{"compound": "additional N atom in a-W64B20N16", "system": "mean value for the set of cells", "method": "r2SCAN", "remark": "not checked against measurements; a site's energy may be too low, if the glass itself settled; a most stable site has a host atom moved to another place, and a lower one may have been missed; a cell of the glass isn't fully settled; a learned potential made the glass", "zero-point correction to the solution energy at the most stable site (from N2 gas) [eV]": 0.02}